Simulation summary

[Co(OH)₃(H₂O)]− in water, distorted tetrahedral, quartet
functional: B3LYP-D4/C-PCM with no outer waters
shortest Co–OH bond length: 1.943 Å
largest Co–O(hydroxido) bond distance: 1.948 Å
d(Co–OH2): 2.186 Å